Calculated properties

| formula | space group | case | experiment | theory | result |
|---|---|---|---|---|---|
| BiSbSeTe₂ | C2/m | two-dimensional structure, 1L | - | PET-OMAD-S+D3(BJ) (machine-learned potential) | formation energy from the elements -0.11 eV atom⁻¹ |
| SnCdSeTe(112̄0) | R3m | 8.5 Å thick | - | PBEsol | surface energy γ 0.30 J/m2 |
| Y₂TaNbO₈ | P2 | - | - | r2SCAN | calculated widest gap in the density of states around EF 4.030 eV; calculated gap between the highest occupied and lowest unoccupied levels 4.030 eV |
| β-Si₃N₄(0001) | - | 4.4 Å thick | Si3N4 (phase not stated): mean surface energy 1.8 J/m² (powder, clean, not oxidised) | PET-OMAD-S (machine-learned potential) | surface energy γ 2.96 J/m2 |
| B2 PdAl(110) | Pm3̄m | 12.9 Å thick | - | PBEsol | average nearest-neighbour interatomic distance 2.590 angstrom; slab thickness between the outermost nuclei 10.84 angstrom; shortest interatomic distance 2.526 angstrom |
| LaNi₂SiGe(110) | I4mm | 4.1 Å thick | - | PBEsol | surface energy γ 1.51 J/m2 |
| AsPTe3 | C2/m | sheet, 1 layer | - | optB86b-vdW | electron affinity 4.24 eV |
| Li2AuAlAs2 | R3m | - | - | MACE-MPA-0 (machine-learned potential) | atomic volume 18.8 Å³/atom |